Simulation summary

Q: What does DFT-HSE06 give for C8H5BF3IO4 (space group P-1, no. 2)?
A: The theoretical least direct gap is 4.34 eV, the theoretical band gap with spin-orbit coupling is 4.34 eV and the theoretical least direct gap with spin-orbit coupling is 4.34 eV.

Task: estimate the r2SCAN+rVV10 result for Rb2TlTcI8 (space group P2/m, no. 10).
Answer: volume 42.3 Å³/atom